Computed values

With LAK on r²SCAN geometries, we obtain for a Ga atom (bonded to 5 O; 3.40 Å from the defect) at an O vacancy holding one H (charge +1; as H on metal; the missing O was bonded to 1 Ga and 2 Zn; nearest metals Zn at 2.1 Å, Ga at 2.2 Å, Zn at 2.5 Å, Zn at 3.3 Å and Ga at 3.8 Å) in low-density amorphous InGaZnO4 (5.53 g/cm³) (remark: such values missed their lab check; a learned potential made the glass; includes a lasting rearrangement of the glass) a ⁷¹Ga quadrupolar coupling constant C_Q of 12.4 MHz.